Calculated properties

r2SCAN+rVV10 run on NpOBr4 (space group I4/m, tetragonal) finished: electron density of states mass = 6.7 m_e, effective density of conduction states at 300 K = 4.3e+20 per cm³, distance to the next conduction band of its spin = 0.00 eV, hole mass = 2.0 m_e, hole density of states mass = 2.2 m_e, effective density of valence states at 300 K = 8.3e+19 per cm³
DFT-r2SCAN run on YAgS2 (space group Pnma) finished: electron density of states mass = 0.56 m_e, effective density of conduction states at 300 K = 1e+19 per cm³, distance to the next conduction band = 0.24 eV, hole mass = 0.80 m_e, hole density of states mass = 2.5 m_e, effective density of valence states at 300 K = 1e+20 per cm³
DFT-r2SCAN run on KPuP2S7 (space group P21/c) finished: electron density of states mass = 12 m_e, effective density of conduction states at 300 K = 1e+21 per cm³, distance to the next conduction band of its spin = 0.00 eV, distance to the conduction bottom of the other spin = 1.10 eV, hole mass = 45 m_e, hole density of states mass = 9.2 m_e
r2SCAN+rVV10 run on Ba5Sb3O (space group I4/mcm, tetragonal) finished: electron density of states mass = 4.9 m_e, effective density of conduction states at 300 K = 2.7e+20 per cm³, distance to the next conduction band of its spin = 0.00 eV, hole mass = 1.2 m_e, hole density of states mass = 2.6 m_e, effective density of valence states at 300 K = 1.1e+20 per cm³